DFT results

Formula	Symmetry	System	Theory	Remark	Result
isolated system of one neutral aluminum atom and one neutral osmium atom	-	state: lowest found, energy reference: free atoms	scalar-relativistic MP2	not checked against measurements; lacks spin-orbit coupling, which matters here	interaction energy (1.5 Å apart) 11.17 eV; interaction energy (1.6 Å apart) 6.133 eV; interaction energy (1.8 Å apart) 0.532 eV; interaction energy (2 Å apart) -1.858 eV; interaction energy (2.2 Å apart) -2.148 eV
ZrO$_2$ (Pca2₁)	-	film orientation (001), biaxial strain +2%, domain state: single, tensor axes: 1 = long axis, 3 = P direction from the fluorite reference	PBEsol	not checked against measurements	piezoelectric constant e33 -2.19 C/m²; piezoelectric constant e31 -2.85 C/m²; piezoelectric constant e32 -2.11 C/m²; piezoelectric constant e15 -0.56 C/m²; piezoelectric constant e24 0.62 C/m²
H$_2$O$_2$ + InCl$_2$(PH$_2$)(H$_2$O) → H$_2$O + InCl$_2$(OPH$_2$)(H$_2$O) (in water)	-	1 mol dm⁻³ in pure water, undissociated forms, no explicit solvent	DLPNO-CCSD(T)/CBS//B3LYP-D4 plus ωB97M-V/SMD solvation	checked against only a few measurements	Gibbs energy of reaction at 25 °C -294.8 kJ/mol
TiAl$_3$	I4/mmm	vacancy-assisted gallium migration, replacing aluminum, with an aluminum-site vacancy as its partner	optB86b-vdW on r2SCAN geometries	not checked against measurements; a lower resting form in this method isn't counted	solute-vacancy binding energy (positive if they attract) 0.01 eV
Ru(EtCp)2 adsorbed on Al-terminated RuAl(100) precovered with 4.3 C2H5 per nm²	-	1.61 nm² cell	RPBE//rev-vdW-DF2	the same calculation in rev-vdW-DF2 missed its lab check on clean surfaces	adsorption energy (negative if bound) 1.55 eV; change in adsorption energy from the clean surface (positive if weaker) 1.26 eV
elementary step cyclo[C(CH$_2$CH$_2$)CHCHCHCHCH]* → cyclo[C(CHCH$_2$)CHCHCHCHCH]* + H* on the Ru(10$\bar{1}$5) surface	-	-	r2SCAN+rVV10//rev-vdW-DF2	not checked against measurements	reaction energy (each species adsorbed separately) -0.83 eV
ligand-exchange channel of the gas-phase AlF$_3$ + SiH$_3$N(CH$_3$)$_2$ reaction leading to Al(N(CH$_3$)$_2$)F$_2$ + SiH$_3$F	-	-	r2SCAN-D4//ωB97X-D3(BJ)	not checked against measurements	reaction enthalpy at 298 K -0.8 kJ/mol
wurtzite ZnO	-	zinc-site gold, charge -1, atom: O with 3 Zn at 1.92 to 2.00 Å and 1 Au at 2.06 Å, 2.1 Å from the defect	r2SCAN ΔSCF	such values missed their lab check	core-level O 1s binding-energy shift (relative to the perfect crystal) -0.47 eV; initial-state part of the O 1s shift (relative to the perfect crystal) -0.21 eV; final-state (screening) part of the O 1s shift (relative to the perfect crystal) -0.26 eV
gas-phase reaction cyclo[CH2CH2CH2CH2CH2CH2CHCH] → cyclo[CH2CH2CH2CHCHCH2CHCH] + H2	-	-	CCSD(T)//PBE0-D3(BJ)	not checked against measurements	reaction enthalpy at 298 K 106.9 kJ/mol
amorphous Ga2O3	-	O atom (bonded to 3 Ga; 3.01 Å from the defect) at an O vacancy (charge +2; the missing O was bonded to 3 Ga; nearest metals Ga at 2.4 Å, Ga at 2.5 Å, Ga at 2.6 Å, Ga at 3.5 Å and Ga at 3.5 Å)	r2SCAN	not checked against measurements; a learned potential made the glass; includes a lasting rearrangement of the glass; without the cell's charged background, about 0.2 eV higher per unit of positive charge; with the core hole its sign may differ	initial-state O 1s binding-energy shift (relative to its element's mean in the defect-free film) 0.05 eV; initial-state O 1s binding-energy shift (relative to the same atom without the defect) 0.02 eV
AlN(10-10), with one F on each top Al and one H on each top N	-	band of the bend of NH bonded to three Al (12 modes per cell), in-plane cell area of 0.9 nm²	r2SCAN+rVV10	-	harmonic wavenumber of the band's lowest mode 920 cm-1; harmonic wavenumber of the band's highest mode 1013 cm-1; harmonic wavenumber (as seen by a field normal to the surface) 947 cm-1; harmonic wavenumber (as seen by a field parallel to the surface) 938 cm-1
surface-hydroxylated m-HfO$_2$($\bar{1}$11) (2.3 OH_t and 2.3 OH_br per nm²)	-	N atom (in C6H18N3Zr; bonded to 2 C and Zr) of reacted Zr(NMe2)4 (split into C6H18N3Zr (on Hf and O) and C2H7N (with H from the slab, with no bond to the surface)), adsorbed at a surface density of 0.76 × 10¹⁴ per cm²	HSE06 ΔSCF on r2SCAN+rVV10 geometries	its lab check passed, but had no case like this; other products may be lower	core-level N 1s binding energy (from the vacuum level of the adsorbate-free surface, calibrated to one measured line) 402.67 eV